La2NiS4(100) slab [I4/mmm, tetragonal], 9.4 Å film
functional: PW91
remark: doubtful
spin polarisation near the Fermi level: -56.95 %

WC-type vanadium carbide(11-20) slab, 5.6 Å film
functional: GGA-PBEsol
spin polarisation near the Fermi level: 1.24 %
largest spin moment on one atom: 0.097 μB

Fe2CoPd [P4/mmm], (110) surface, 5.7 Å film
functional: revPBE
remark: doubtful
spin polarisation near the Fermi level: -60.19 %

CoCuAl2(110) slab [P4/mmm, tetragonal], 10.2 Å film
functional: GGA-PBEsol
remark: doubtful
spin polarisation near the Fermi level: -19.01 %